Computed values

According to MS-PBEl, Os$_{3}$O$_{6}$Br$_{5}$Cl [Fmm2, #42] (remark: doubtful: it includes the strain energy of another functional's geometry) has a mixing enthalpy with respect to I4/mmm OsO$_{2}$Cl$_{2}$ and I4/mmm OsO$_{2}$Br$_{2}$ of -0.095 meV atom⁻¹.